First-principles data

SiGe3C (Imm2) by DFT-r2SCAN → ΔHf 0.36 eV per atom
ordered Hf₂In₀.₅Ga₀.₅ (Cmmm) by DFT-HSE06 (remark: doubtful: it includes the strain energy of another functional's geometry) → ΔHf -0.28 eV per atom
HfNF (R3̄m) by SevenNet-0 (machine-learned potential) → ΔHf -2.57 eV per atom
Fe6CdSi (R-3m) by DFT-r2SCAN → ΔHf 0.08 eV per atom
MgTl₂CdF₆ (P4/mmm) by PET-MAD-S 1.6 (machine-learned potential) → ΔHf -2.68 eV per atom
ordered CaAl₁.₅Ga₂.₅ (C222) by DFT-PBEsol → ΔHf -0.37 eV per atom
HfCr₂N (Cm) by DFT (LDA) (remark: doubtful: it includes the strain energy of another functional's geometry) → ΔHf -0.51 eV per atom
Zr₂C (Pnma) by GAM → ΔHf -0.21 eV per atom
CdIn₃Ir₄Rh₄Al₄ (P4̄3m) by SevenNet-0 (machine-learned potential) → ΔHf -0.54 eV per atom
LuCuO3 (Pm-3m) by vdW-DF-cx (remark: doubtful: it includes the strain energy of another functional's geometry) → ΔHf -1.88 eV per atom
IrNiCu₉Al (P3m1) by BLYP (remark: doubtful: it includes the strain energy of another functional's geometry) → ΔHf 0.04 eV per atom
La₄Ir₃Zn (Pmm2) by vdW-DF-cx (remark: doubtful: it includes the strain energy of another functional's geometry) → ΔHf -0.54 eV per atom
Co2PtNiSi2 (P-4m2) by DFT-r2SCAN → ΔHf -0.37 eV per atom
Y2CoTiO6 (R-3) by r2SCAN-L (remark: doubtful: it includes the strain energy of another functional's geometry) → ΔHf -3.00 eV per atom
Hf₃TaSe₇Te (P3m1) by TM (remark: doubtful: it includes the strain energy of another functional's geometry) → ΔHf -1.17 eV per atom
Ti₆Ge₂Pt (P6̄2m) by PET-MAD-S 1.6 (machine-learned potential) → ΔHf -0.66 eV per atom
Pt₇Ge (Fm3̄m) by SCAN → ΔHf -0.14 eV per atom
Sc2Co4MgZn (Amm2) by DFT-HSE06 → ΔHf 0.10 eV per atom
BiVF₆ (R3̄) by DFT-PBEsol → ΔHf -2.60 eV per atom
SbAlBP3 (Imm2) by MACE-MPA-0 (machine-learned potential) (remark: doubtful: it relaxed to a cell whose proportions differ from the given one's by over 8%) → ΔHf 0.01 eV per atom
Pd3TiTeSe7 (Cm) by mBEEF (remark: doubtful: it includes the strain energy of another functional's geometry) → ΔHf -0.44 eV per atom
YIrH6 (R-3m) by DFT-r2SCAN → ΔHf -0.53 eV per atom
Cu6TaVTe8 (P-4m2) by DFT-r2SCAN → ΔHf -0.32 eV per atom
In₆NSb₅ (Pmmm) by DFT-PBEsol → ΔHf 0.26 eV per atom